{"formula": "gaseous AlMe(NH3)", "case": "name: ammine(methyl)aluminium", "xc": "ωB97X-D3(BJ)", "Hirshfeld charge on Al [e]": 0.05, "methyl ligand charge (Hirshfeld) [e]": -0.29, "Hirshfeld charge on the NH3 ligand [e]": 0.24}